DFT results

Q: What does DD-PBE0 on HSE06 geometries give for a C dopant on a B site in h-BN (at the measured lattice, charge 0, spin 1/2, about C3v symmetry, nucleus: B with 3 N at 1.44 to 1.45 Å, 3.54 Å from the atom with the most spin, mean of 3 alike)?
A: The isotropic hyperfine parameter a for ¹¹B is 0.04 MHz, the ¹¹B anisotropic hyperfine constant b (A∥ = a + 2b) is 0.52 MHz, the ¹¹B quadrupolar coupling constant C_Q is 3.73 MHz and the N↑ − N↓ in the atom's Voronoi cell is 0.001 electrons.

Task: estimate the transition-state theory on r2SCAN+rVV10 result for MoO2Cl2 adsorbed on a full inhibitor layer of ethanethiol (bound by EtSH → C2H5S* + ½ H2; 5.9 per nm²) on clean Mo(110) surface (supercell area of 1.54 nm²) (remark: not checked against measurements; it binds more strongly between the inhibitors; the adsorbed precursor is ionized, so this holds only at about one per cell; with estimated vibrations).
Answer: Arrhenius E_a for molecular desorption at 400 °C 1.11 eV, log10 of the prefactor of molecular desorption in s⁻¹ at 400 °C 16.4, common logarithm of k_des in s⁻¹ for the molecularly adsorbed species leaving intact at 250 °C 5.7, common logarithm of k_des in s⁻¹ for the molecularly adsorbed species leaving intact at 400 °C 8.1 and common logarithm of k_des in s⁻¹ for the molecularly adsorbed species leaving intact at 550 °C 9.6

Q: What does RPBE//r2SCAN+rVV10 give for the reaction O-H* + MoO2Cl2 → O-MoO2Cl* + HCl (first ligand exchange) on Si(111), with one OH on each top Si atom (1.15 nm² cell) (remark: not checked against measurements)?
A: The E_ads of the unreacted molecule (negative = bound) is 0.25 eV, the energy of reaction between isolated reactants and isolated products is 0.16 eV, the product-complex energy relative to the separated reactants (products adsorbed, not yet desorbed) is 0.36 eV and the ΔE_des of the gaseous product is -0.20 eV.

Q: What does r2SCAN with HSE06 band edges give for Ni in an interstitial position in ferroelectric orthorhombic HfO2 (optimal growth conditions for doping, Ni at 0 eV on a chemical-potential scale where the pure element is 0) (remark: a lower state may be missing; not checked against measurements)?
A: The defect formation enthalpy with the Fermi energy at midgap is 3.21 eV.

Task: estimate the PBEsol + Boltzmann transport with a constant relaxation time result for Mo2As3 in C2/m (r2SCAN structure, axes b < c < a) (remark: the same calculation in r2SCAN missed its lab check on Hall coefficients for a constant mean free path; a component's sign depends on the scattering that is assumed; so anisotropic that a polycrystal's value can lie far from the mean).
Answer: low-field ordinary Hall constant at 295 K, averaged over field directions (positive if hole-like) 3.58 ×10⁻¹⁰ m³/C

Q: What does HSE give for a C dopant on an O site in cubic magnesium oxide MgO in #225 (charge +3, spin 1/2, about Cs symmetry, nucleus: Mg with 5 O at 1.88 to 2.32 Å and 1 C at 1.97 Å, 1.97 Å from the atom with the most spin) (remark: this charge is never the stable one; the isotropic part lacks core polarization)?
A: The A_iso(²⁵Mg) is -28.1 MHz and the magnesium-25 anisotropic HFCC b defined by A∥ = a_iso + 2b is -3.37 MHz.

Q: What does r²SCAN give for Be on Ru's site in hcp Ru in P63/mmc (remark: the same calculation in PBEsol missed its lab check)?
A: The Ω_rel is -2.9 Å3, the slope of the defect formation energy versus biaxial strain in the (001) plane (tensile positive) is 102 meV/% and the strain coefficient of the formation energy for uniaxial stress along [100], tension positive is 38 meV/%.

Q: What does r2SCAN+rVV10 give for Hf(NO3)4 adsorbed on a full inhibitor layer of (dimethylamino)trimethylsilane (bound by SiMe3(NMe2) + H* → SiC3H9* + C2H7N; 2.8 per nm²) on OH-terminated amorphous SiO2 (4.1 OH nm⁻²) (supercell area of 1.45 nm²) (remark: one patch of a glass that a learned potential made; the slab has a lower form)?
A: The nearest-neighbour distance from the molecule's N to inhibitor H is 2.60 angstrom, the precursor Hf height relative to the top of the undisturbed layer (highest heavy atom) is 1.3 angstrom and the net Bader charge of the adsorbed molecule is -0.05 e.

Q: What does ωB97M-V/SMD//B3LYP-D4 give for the cleavage of the Ga–Sb bond by HCl in water for the Ga(OH)2(H2O)-SbH2 cluster model of GaSb (3 more waters included explicitly, 1 mol dm⁻³ etchant with its components already associated, metal first takes up the new ligand) (remark: this method missed its lab check; the metal has fewer neighbors than in many solids, so may react far more easily than its film; the metal may hold too few waters; ωB97M-V's barriers on metals are below measured ones)?
A: The ΔE‡_elec(gas) contribution to ΔG‡ (25 °C) is 147.0 kJ/mol, the continuum solvation contribution to the Gibbs energy of activation at 25 °C is -30.0 kJ/mol, the zero-point correction to the Gibbs free energy barrier at 25 °C is -17.0 kJ/mol, the thermal enthalpy term in the activation free energy at 25 °C is -1.2 kJ/mol and the entropic barrier −TΔS‡ at 25 °C is 2.3 kJ/mol.

Q: What does r2SCAN-D4/SMD//B3LYP-D4 give for the cleavage of the Si–Br bond in Si(SiH3)3–Br (a cluster model of halogen-etched silicon) by HF in aqueous solution (1 further explicit water, etchant at 1 mol/L, associative path) (remark: this method missed its lab check; no saddle was found, so a constrained structure stands in for it)?
A: The Gibbs free energy of TS2 (Si–Br bond cleavage) relative to the separated reactants at 25 °C is 87.6 kJ/mol.

Task: estimate the r²SCAN result for the Σ37 (610)[001] symmetric tilt grain boundary in fcc Cu (remark: this method missed its lab check).
Answer: GBE (grain boundary energy) 0.888 J/m² and BFV (boundary free volume per unit area) 0.18 angstrom

Task: estimate the r²SCAN result for an O atom (bonded to 2 In and 1 Zn; 2.64 Å from the defect) at interstitial H (charge -1; as H on metal; nearest metals Zn at 1.8 Å, In at 1.9 Å, Zn at 3.0 Å, Zn at 3.1 Å and In at 3.2 Å) in amorphous In-Ga-Zn-O (In:Ga:Zn = 4:2:3) (remark: not checked against measurements; a learned potential made the glass; usually not the lowest form at this charge; without the cell's charged background, about 0.2 eV higher per unit of positive charge; with the core hole its sign may differ).
Answer: O 1s XPS binding energy shift (initial-state approximation) referenced to the mean of all O sites in the defect-free film -0.59 eV and initial-state ΔBE(O 1s) vs. the same atom without the defect -0.26 eV

Task: estimate the HSE06 ΔSCF on r2SCAN geometries result for antisite Ga on the Zn sublattice next to a N dopant on an O site in monoclinic indium gallium zinc oxide InGaZnO4 in #10 (Ga and Zn ordered in rows, charge 0, on the O site with 2 Ga at 1.89 to 1.90 Å and 2 Zn at 1.99 to 2.34 Å, atom: Ga with 4 O at 1.90 to 2.00 Å and 1 N at 2.00 Å, part of the defect) (remark: such values missed their lab check, which had only other elements).
Answer: ΔBE(Ga 2p) vs. defect-free bulk -0.30 eV

Q: What does RPBE + dilute-defect thermodynamics give for a Ti vacancy defect in tetragonal intermetallic Al3Ti in #139 (tetragonal D0_22-ordered, space group I4/mmm (No. 139)) (remark: the same calculation in r2SCAN missed its lab check on diffusion in compounds)?
A: The E_f^eff (300 °C, stoichiometric) is 1.30 eV, the effective formation energy at 300 °C with 0.2 at.% excess Al is 0.39 eV and the effective formation energy at 300 °C with 0.2 at.% excess Ti is 2.23 eV.

Task: estimate the r2SCAN+rVV10 result for tetragonal P42/nmc Hf0.5Zr0.5O2 co-doped with Gd on 3.12% of cation sites and F on 1.56% of anion sites (zero stress, one Zr16Hf15GdO63F special quasirandom structure (SQS)).
Answer: density ρ 8.235 g/cm3 and effective polar-mode frequency 167 cm^-1

Q: What does RPBE//rev-vdW-DF2 give for the decomposition of surface-bound Ru(CH3)Cl3 to surface-bound RuCl3 and CH3 on aluminum-terminated RuAl(100) (remark: this method puts whole depositions too far uphill; a bond is so stretched that an adsorbate may be little more than its pieces)?
A: The reaction energy at infinite separation of the adsorbed species is -0.04 eV.